compound, symmetry, case, functional, remark, result
RhSi, Pnma, "migration of the zinc interstitial, c > a > b", DFT (r2SCAN), not checked against measurements, "migration energy along [010] 0.32 eV; E_m in the (100) plane 0.69 eV; barrier to long-range 3D migration 1.43 eV; solution energy at the highest saddle point, relative to bulk Zn 2.79 eV"
MoP, P-6m2, "In migration by the vacancy mechanism, on Mo's site, paired with a vacancy of Mo", RPBE on r²SCAN geometries, not checked against measurements; a structure wasn't relaxed in its final electronic state; a saddle isn't fully relaxed; activation energies built on it missed their lab check, "E_m in the (001) plane 3.78 eV; upper bound on the migration barrier for three-dimensional diffusion 4.48 eV; highest saddle-point energy for solute jumps, relative to the most stable solute–vacancy pair 0.53 eV"
Ti3SiC2, P63/mmc, Cr migration by the interstitial mechanism, optB86b-vdW on r²SCAN geometries, not checked against measurements, "E_m in the (001) plane 1.06 eV; upper bound on the migration barrier for three-dimensional diffusion 5.56 eV; solution energy at the highest saddle point, relative to bulk Cr 3.08 eV"
cubic BAs, F-43m, "migration of the carbon interstitial, path: the lowest for long-range travel, charge -2", hybrid DFT (HSE06), an unconfirmed saddle; not checked against measurements, "migration energy 1.61 eV; activation volume for migration (positive when the barrier increases with pressure) 0.0 Å³; strain derivative of the migration barrier for biaxial strain in the (001) plane (tensile positive), minimum over orientations -58 meV/%; strain derivative of the migration barrier for biaxial strain in the (001) plane (tensile positive), maximum over orientations 115 meV/%; min. dE_m/dε over orientations (uniaxial stress ∥ [110], tensile ε > 0) -61 meV/%; largest (most positive) strain coefficient of the migration energy among orientations, under uniaxial tension along [110] 126 meV/%"
zinc-blende ZnS, F-43m, "Cl migration by the interstitial mechanism, path: the lowest for long-range travel, charge +1", DFT (PBEsol), not checked against measurements, migration energy 0.66 eV
B1 TaC, -, "migration of the fluorine interstitial, path: the lowest for long-range travel", RPBE, not checked against measurements, "migration energy 1.18 eV; activation volume for migration (positive when the barrier increases with pressure) 0.8 Å³; strain derivative of the migration barrier for biaxial strain in the (001) plane (tensile positive) -26 meV/%; change in migration barrier per unit tensile strain, uniaxial stress along [100] -11 meV/%"
Ta2AlC, P63/mmc, "calcium diffusion by exchange with a vacancy, starting from an Ca_Al–V_Al pair, whose minimum-energy arrangement puts Ca on the Ta sublattice", optB86b-vdW on r²SCAN geometries, not checked against measurements; an upper bound; activation energies built on it missed their lab check, "E_m in the (001) plane 0.85 eV; highest saddle-point energy for solute jumps, relative to the most stable solute–vacancy pair 0.62 eV"
W2C, P-31m, "zinc diffusion by exchange with a vacancy, substitutional on the W site, paired with V_W", optB86b-vdW on r²SCAN geometries, not checked against measurements; activation energies built on it missed their lab check, "migration energy along [001] 2.76 eV; upper bound on the migration barrier for three-dimensional diffusion 3.27 eV; highest saddle-point energy for solute jumps, relative to the most stable solute–vacancy pair 2.42 eV"
HfB2, P6/mmm, "Ni migration by the vacancy mechanism, on Hf's site, paired with a vacancy of Hf", DFT (r2SCAN), not checked against measurements; a lower path may be missing; activation energies built on it missed their lab check, "E_m in the (001) plane 4.30 eV; highest saddle-point energy for solute jumps, relative to the most stable solute–vacancy pair 4.30 eV"
ZrN, Fm-3m, "calcium diffusion by exchange with a vacancy, substitutional on the Zr site, paired with V_Zr", DFT (r2SCAN), not checked against measurements; activation energies built on it missed their lab check, "barrier to long-range 3D migration 4.46 eV; highest saddle-point energy for solute jumps, relative to the most stable solute–vacancy pair 3.38 eV"
Mo2C, Pbcn, "Ir migration by the vacancy mechanism, on Mo's site, paired with a vacancy of Mo, axes a < c < b", DFT (r2SCAN), not checked against measurements; activation energies built on it missed their lab check, "migration energy along [001] 2.68 eV; upper bound on E_m for in-plane migration in (010) 2.84 eV; upper bound on the migration barrier for three-dimensional diffusion 2.89 eV; highest saddle-point energy for solute jumps, relative to the most stable solute–vacancy pair 2.36 eV"
RuTi, Pm-3m, "yttrium diffusion by exchange with a vacancy, starting from an Y_Ru–V_Ru pair, whose minimum-energy arrangement puts Y on the Ti sublattice", RPBE on r²SCAN geometries, not checked against measurements; a structure wasn't relaxed in its final electronic state; an upper bound; activation energies built on it missed their lab check, "barrier to long-range 3D migration 4.17 eV; highest saddle-point energy for solute jumps, relative to the most stable solute–vacancy pair 1.73 eV"
diffusion of the pair of substitutional Mn and a vacancy on Ru sites along the Σ3 (112)[1-10] symmetric tilt grain boundary in CsCl-type RuAl, -, -, DFT (r2SCAN), not checked against measurements; a path might leave an antisite behind, "migration energy along [11-1] 3.12 eV; lowest-direction migration energy relative to bulk 0.09 eV; migration barrier in the easiest direction minus the bulk's, plus the segregation energy -0.32 eV"
diffusion of the pair of substitutional S and a vacancy on Si sites along the (101) twin boundary in MnP-type NiSi, -, -, DFT (r2SCAN), not checked against measurements, "migration energy along [010] 1.18 eV; migration energy along [-101] 1.42 eV; lowest-direction migration energy relative to bulk -0.29 eV; migration barrier in the easiest direction minus the bulk's, plus the segregation energy -0.47 eV"
NbB2, P6/mmm, migration of the zinc interstitial, PBEsol on r²SCAN geometries, not checked against measurements, "barrier to long-range 3D migration 3.25 eV; solution energy at the highest saddle point, relative to bulk Zn 10.80 eV; true interstitial energy above the ground-state configuration on a host lattice site 3.12 eV; direct interstitial hopping barrier (no intermediate substitutional configuration) 0.14 eV"
TiSi2, Cmcm, "tantalum diffusion by exchange with a vacancy, substituting for Ti, with an Ti vacancy partner, cell setting a < c < b", RPBE on r²SCAN geometries, not checked against measurements; an upper bound; activation energies built on it missed their lab check, "migration energy along [100] 5.11 eV; upper bound on E_m for in-plane migration in (010) 5.46 eV; upper bound on the migration barrier for three-dimensional diffusion 6.80 eV; highest saddle-point energy for solute jumps, relative to the most stable solute–vacancy pair 4.17 eV"